[r2SCAN molecular dynamics] bare Cu2O(111), recoil ejection of Cu from the surface, kick along the outward normal to the Cu atom, which has 1 Cu-O bond to the surface and lies 1.23 Å below the highest atom, 1.24 nm² cell at 0 K, one trajectory after a recoil of 4.418 eV (remark: may be off, as the trajectory didn't conserve energy well): rise of the Cu (at 15.23 fs) = 0.55 Å, rise of the Cu (at 31.24 fs) = 1.08 Å, rise of the Cu (at 45.57 fs) = 1.53 Å, rise of the Cu (at 63.57 fs) = 2.03 Å, rise of the Cu (at 84.57 fs) = 2.54 Å, rise of the Cu (at 108.57 fs) = 3.03 Å